crystal	space group	case	functional	remark	result
CrIr$_{3}$	Pm$\bar{3}$m, #221	iridium-site vanadium, substituted fraction x = 1/24	PBEsol	-	density of states within about 0.4 eV of the Fermi level 0.808 states/eV per atom; spin polarisation near the Fermi level 30.51 %; net spin moment of the cell 9.001 μB; largest spin moment on one atom 1.640 μB
Sr$_{2}$LaTaO$_{6}$	P2$_{1}$/c, #14	Ca$_{La}$ center, substituted fraction x = 1/4	HSE06	doubtful: it includes the strain energy of another functional's geometry	substitution energy 3.91 eV
BaBi$_{2}$Al$_{2}$O$_{7}$	R32, #155	-	AM05	doubtful: it includes the strain energy of another functional's geometry	formation energy -2.18 eV/atom
In$_{4}$Ga$_{3}$Te$_{6}$Se	P$\bar{1}$, #2	-	HSE06	-	calculated band gap 0.00 eV
Ca$_{2}$GaSi	Amm2, #38	-	HSE06	-	calculated band gap 0.00 eV
CoCu$_{4}$Al$_{5}$(100) surface	C2/m, #12	20.0 Å thick	r²SCAN	-	mean distance to the nearest neighbour 2.412 Å; distance between the film's outermost nuclei 19.52 Å; shortest distance between two atoms 2.298 Å
In$_{3}$BN$_{4}$	P$\bar{4}$3m, #215	Be$_{B}$ center, substituted fraction x = 1/8	PBEsol	-	substitution energy 0.27 eV
Cr3Si-type Ti$_{3}$Pt	-	Re$_{Ti}$ center, substituted fraction x = 1/24	HISS	doubtful: the cells may differ in a second way, such as a distortion that only some of them made, so their differences needn't come from the stated change	density of states within about 0.4 eV of the Fermi level 0.563 states/eV per atom
Hf3Zr3CN5	Pmm2	neutral Hf vacancy (site 2 of 3), 24-atom cell, from the pure elements	r²SCAN	doubtful	formation energy 3.91 eV
BaLaTe$_{2}$	R3m, #160	Sr$_{Ba}$ center, substituted fraction x = 1/7	r²SCAN+SOC	-	density of states within about 0.4 eV of the Fermi level 0.523 states/eV per atom
CaMgPd	-	thin film exposing the (100) face, about 14 Å thick, with indium in place of the outermost magnesium	PBEsol	-	work function 3.95 eV
CrAl$_{4}$(100) surface	I4/m, #87	9.7 Å thick	PBEsol	-	work function 4.54 eV
NbRh2Al3	P4/mmm	(110) surface, 6.2 Å film	HSEsol+SOC	-	work function 4.51 eV
Co3Cu3S8	R-3m	neutral Cu-on-Co antisite, 28-atom cell	rVV10	-	density of states within about 0.4 eV of the Fermi level 0.648 states/eV per atom
SnZnSe$_{2}$	Pmmn, #59	neutral V$_{Zn}$ center, vs. pure elements, 32 atoms/cell	r²SCAN	-	formation energy 1.28 eV
Ni$_{3}$C (nickel carbide)	P6$_{3}$22, #182	Cu$_{Ni}$ center, substituted fraction x = 1/18	PBEsol	-	substitution energy 0.54 eV
AgCu3N4C4O4	P-1	-	TM	doubtful: it includes the strain energy of another functional's geometry	formation energy 0.40 eV/atom
RhAs (rhodium monoarsenide)	Pnma, #62	(100) facet, 11.2 Å thick	WC	-	density of states within about 0.2 eV of the Fermi level 0.674 states/eV per atom
MgHgZn$_{2}$Te$_{4}$(11$\bar{2}$0) surface	P3m1, #156	11.0 Å thick	PBEsol	-	surface energy 0.23 J/m2
CoGa$_{2}$Al$_{6}$(110) surface	Immm, #71	13.5 Å thick	MACE-MPA-0 (machine-learned potential)	-	surface energy 0.95 J/m2
MnPt$_{2}$Al	-	thin film exposing the (110) face, about 12 Å thick, with indium in place of the outermost aluminum	LDA	-	net magnetic moment 1.05 μB/atom
Ba$_{3}$SrZn$_{3}$F$_{14}$	P31m, #157	-	SevenNet-0+D3(BJ) (machine-learned potential)	-	energy of mixing from Sr4Zn3F14 and Ba4Zn3F14 in the P-62m structure -9.366 meV/atom
HfNb$_{7}$Al$_{2}$C$_{6}$	P3m1, #156	Hg$_{Al}$ center (next to 6 Al and 6 Nb), 25% Hg-doped	rSCAN	-	density of states within about 0.4 eV of the Fermi level 0.261 states/eV per atom
HfNb2WC4	Cm	-	HSE06	-	formation energy -0.58 eV/atom